Ca1 In4 Pd1 in #63, at the r2SCAN equilibrium geometry, lattice constants ordered a < c < b | HSE06 hybrid DFT | ρλ along the a axis at constant λ 13.0 ×10⁻¹⁶ Ω m² | ρλ along the b axis at constant λ 20.7 ×10⁻¹⁶ Ω m² | c-axis ρ₀λ figure of merit in the constant-mean-free-path approximation 17.1 ×10⁻¹⁶ Ω m² | resistivity × mean free path (constant MFP, based on direction-averaged conductivity) 16.3 ×10⁻¹⁶ Ω m²
Ni3 Sn1 in #59, in the setting with a < b | LAK (remark: not checked against measurements) | ρλ along the a axis at constant λ 8.91 ×10⁻¹⁶ Ω m² | ρλ along the b axis at constant λ 12.8 ×10⁻¹⁶ Ω m² | c-axis ρ₀λ figure of merit in the constant-mean-free-path approximation 9.76 ×10⁻¹⁶ Ω m² | ρλ averaged over directions at constant λ 10.2 ×10⁻¹⁶ Ω m²
Cu1 S2 in #58 | r2SCAN meta-GGA (remark: not checked against measurements) | ρλ along the a axis at constant λ 9.60 ×10⁻¹⁶ Ω m² | ρλ along the b axis at constant λ 15.0 ×10⁻¹⁶ Ω m² | c-axis ρ₀λ figure of merit in the constant-mean-free-path approximation 13.4 ×10⁻¹⁶ Ω m² | ρλ averaged over directions at constant λ 12.2 ×10⁻¹⁶ Ω m²
Zr5Pb3Te in P63/mcm, r2SCAN structure | DFT (PBEsol) | ρλ along the a axis at constant λ 51.0 ×10⁻¹⁶ Ω m² | c-axis ρ₀λ figure of merit in the constant-mean-free-path approximation 27.6 ×10⁻¹⁶ Ω m² | resistivity × mean free path (constant MFP, based on direction-averaged conductivity) 39.7 ×10⁻¹⁶ Ω m²
Ga in Cmce, r2SCAN structure, axes a < c < b | r2SCAN meta-GGA | ρλ along the a axis at constant λ 9.98 ×10⁻¹⁶ Ω m² | ρλ along the b axis at constant λ 60.8 ×10⁻¹⁶ Ω m² | c-axis ρ₀λ figure of merit in the constant-mean-free-path approximation 24.6 ×10⁻¹⁶ Ω m² | resistivity × mean free path (constant MFP, based on direction-averaged conductivity) 19.1 ×10⁻¹⁶ Ω m²
Mg3Pt2Al in Fd-3m, r2SCAN structure | r2SCAN meta-GGA | ρ₀λ product (constant mean free path approximation) 17.9 ×10⁻¹⁶ Ω m²
Rh2 Si1 in #62 | HSE06 hybrid DFT (remark: not checked against measurements; this method has a lower state, which isn't used) | ρλ along the a axis at constant λ 18.2 ×10⁻¹⁶ Ω m² | ρλ along the b axis at constant λ 17.5 ×10⁻¹⁶ Ω m² | c-axis ρ₀λ figure of merit in the constant-mean-free-path approximation 13.4 ×10⁻¹⁶ Ω m² | ρλ averaged over directions at constant λ 16.1 ×10⁻¹⁶ Ω m²
LaPd2In in P63/mmc, r2SCAN structure | HSE06 hybrid DFT | ρλ along the a axis at constant λ 11.6 ×10⁻¹⁶ Ω m² | c-axis ρ₀λ figure of merit in the constant-mean-free-path approximation 22.6 ×10⁻¹⁶ Ω m² | resistivity × mean free path (constant MFP, based on direction-averaged conductivity) 13.9 ×10⁻¹⁶ Ω m²
Y2C3 in I-43d, r2SCAN structure | r²SCAN + SOC | ρ₀λ product (constant mean free path approximation) 55.6 ×10⁻¹⁶ Ω m²
Ba5 Pb3 in #140, at the r2SCAN equilibrium geometry | HSE06 hybrid DFT (remark: the structure isn't fully relaxed; its Fermi surface is small, so slight doping could change this greatly) | ρλ along the a axis at constant λ 179 ×10⁻¹⁶ Ω m² | c-axis ρ₀λ figure of merit in the constant-mean-free-path approximation 384 ×10⁻¹⁶ Ω m² | resistivity × mean free path (constant MFP, based on direction-averaged conductivity) 217 ×10⁻¹⁶ Ω m²
Li1 Pt1 in #187 | r2SCAN meta-GGA (remark: not checked against measurements) | ρλ along the a axis at constant λ 7.18 ×10⁻¹⁶ Ω m² | c-axis ρ₀λ figure of merit in the constant-mean-free-path approximation 33.4 ×10⁻¹⁶ Ω m² | ρλ averaged over directions at constant λ 9.72 ×10⁻¹⁶ Ω m²
Ca1 Zn11 in #141, at the r2SCAN equilibrium geometry | LAK | ρλ along the a axis at constant λ 22.0 ×10⁻¹⁶ Ω m² | c-axis ρ₀λ figure of merit in the constant-mean-free-path approximation 26.8 ×10⁻¹⁶ Ω m² | resistivity × mean free path (constant MFP, based on direction-averaged conductivity) 23.4 ×10⁻¹⁶ Ω m²